Simulation summary

Within r2SCAN+rVV10, Ti5AlC3H [R3m] is found to have a density of 4.32 g/cm³, an energy above competing phases of 18 meV/atom, a cohesive energy of 6.24 eV/atom and a states at Fermi level of 0.43 per eV per atom.
CsGaO2 [C2/c] was studied in DFT-r2SCAN, where its electronic permittivity equals 2.76, its lowest optical vibration at Γ equals 14 cm⁻¹ and its highest vibration at Γ, with the longitudinal shift equals 661 cm⁻¹.